compound & case & method & remark & minimum bond length from adsorbed-species silicon to surface rhodium [Å] & shortest bond from adsorbate Si to surface Si [Å] & adsorbate C–H bond length [Å] & adsorbate C–Si bond length [Å] \\
\hline
SiCH3 adsorbed on silicon-terminated RhSi(011) with the MnP structure (lattice axes b < a < c) and a precoverage of 13.9 F per nm² & 1.58 nm² cell & rev-vdW-DF2 & the surface itself rearranges; the layer rearranges into a lower form than its reference; an adsorbed state may be short-lived; the search may have missed a lower arrangement of the layer; may include a further rebuilding of the surface; the layer is metastable & 2.32 & 2.58 & 1.10 & 1.87 \\